{"compound": "non-crystalline InGaZnO4 formed by cooling at 270 kelvin per picosecond", "system": "In atom (neighbours O at 2.06, 2.07, 2.13, 2.16 and 2.24 Å; nearest metal Zn at 2.87 Å; 7.41 Å from the defect) at an O vacancy holding one H (charge 0; as H on metal; the missing O was bonded to 2 In and 2 Zn; nearest metals Zn at 1.7 Å, Zn at 1.7 Å, In at 2.7 Å, Ga at 3.0 Å and In at 3.2 Å)", "method": "r2SCAN", "remark": "a learned potential made the glass; the structure isn't a minimum in HSE06; it may ionize in a larger cell; this form is never the stable one in HSE06", "site-projected s spin magnetisation (PAW sphere) [electrons]": 0.004, "atomic p spin population (PAW sphere) [electrons]": 0.002, "atomic d spin population ρd within the PAW radius [electrons]": 0.001}